Calculated properties

Si-doped Σ5 (310)[001] symmetric tilt grain boundary in fcc Al, 0.99 solute atoms per nm² | RPBE (remark: the same calculation in r2SCAN missed its lab check) | segregation energy at the most favorable segregation site, referenced to the lowest-energy bulk Al site (negative means segregation is favorable) -0.21 eV